DFT results

According to DFT-HSE06, a random solid solution of ZnSn₀.₂₅Ge₀.₇₅P₂ (#122) has a theoretical band gap including spin-orbit coupling of 1.87 eV, a theoretical smallest valence-to-conduction band separation at the same k-point of 2.05 eV and a theoretical bowing parameter b of the energy gap of 0.14 eV.
According to DFT-r2SCAN, a Sr₂Ti₂As₂OF₂(101) slab (#139) (top layer F, then Sr, from the bulk band edges) has an electron affinity of 2.07 eV.
At the DFT-r2SCAN level, a MgB₂C₂(112) slab (#64) (top layer a half-occupied layer of B₄C₂, then C, from the bulk band edges) shows an electron affinity of 3.57 eV.
According to DFT-HSE06, PdSe₂ (#166) has a theoretical monolayer energy gap of 1.08 eV.
At the DFT-HSE06 level, Ca_{Al}–Hᵢ in AlN shows a (+/0) defect level above the top of the valence band of 0.49 eV, a donor ionization energy (+/0) of 5.11 eV, a (0/2-) defect level above the top of the valence band of 4.17 eV and a (0/2-) defect level below the bottom of the conduction band of 1.43 eV.
According to PBE0, V_{O}–V_{Zr} in ordered Hf₀.₅Zr₀.₅O₂ (#7) (long-range-ordered alloy) (remark: the host may rearrange around v_O–v_Zr(0)) has a (0/2-) defect level above the top of the valence band of 1.89 eV.
At the DFT-r2SCAN level, migration of the iron interstitial in bulk 2H-WSe₂ (q=+1, unpaired electrons: 3) shows a (0 0 1) in-plane migration barrier of 0.49 eV and an upper bound on the 3D migration barrier of 1.98 eV.
At the DFT-r2SCAN level, a random solid solution of LaCu₀.₅Rh₀.₅Ge₂ (#63) shows a volume of 20.4 A^3/atom.
According to r²SCAN+rVV10 with HSE06 band edges, O_{P} in Sr₂GaSiP (#11) (at the chemical potential limit most favorable to the defect) (remark: further charges may be stable) has an energy of formation for net charge +1 with the electron chemical potential at the VBM of 0.65 eV and an energy of formation for net charge 0 with the electron chemical potential at the VBM of 1.07 eV.
According to r²SCAN with HSE06 band edges, N_{S} in cubic ZrOS has an unpaired electron number in the q = +3 state of 0.00, an unpaired electron number in the q = +2 state of 1, an unpaired electron number in the q = +1 state of 0.00 and an unpaired electron number in the q = -1 state of 0.00.
According to DFT-HSE06, a Sr₃Al₂P₄(110) slab (#15) (top layer Sr, then P, from the bulk band edges) has an electron affinity of 1.55 eV.
At the r²SCAN with HSE06 band edges level, Nb_{Cu} in CuNbO₃ (#14) (remark: further charges may be stable) shows a (4+/2+) defect level above the top of the valence band of 1.66 eV and a (4+/2+) defect level below the bottom of the conduction band of 0.16 eV.
According to DFT-HSE06, a Ba₃MnSn₂O₉(0001) slab (#164) (top layer a half-occupied layer of Mn, then BaO₃, from the bulk band edges) has an ionization potential (IP) of 5.26 eV.
According to r²SCAN+rVV10 with HSE06 band edges, O_{Cl} in C₁₃H₁₁ClCuN₃ (#36) (atomic chemical potentials pinned by the products of host decomposition) (remark: further charges may be stable) has a formation energy (EF = Eg/2) of 0.88 eV.
According to r²SCAN with HSE06 band edges, N_{S} in RbCu₂VS₄ (#40) (4b (0.25, 0.3, 0.51)) has an acceptor ionization energy (0/-) of 0.79 eV and a (0/-) defect level below the bottom of the conduction band of 1.36 eV.
According to DFT-r2SCAN, the (100) surface of TbWC2 (Pnma) (ending in C over C and TbW) has a work function Φ of 4.09 eV.